Compound	Symmetry	Functional	Perceptual lightness L*	CIELAB red-green coordinate a*	b* value	CIE 1976 a,b chroma
Sn$_2$V	Fddd	r²SCAN	79	0.00	-1	1